First-principles data

Ca3Pd7Ag2 (space group C2/m, no. 12), V_{Ca}[0] center (16-fold site), 36-atom cell
functional: GGA-PBEsol
remark: doubtful: it relaxed to a cell whose proportions differ from the given one's by over 8%
electronic density of states near the Fermi level (within about 0.4 eV): 0.491 states/eV per atom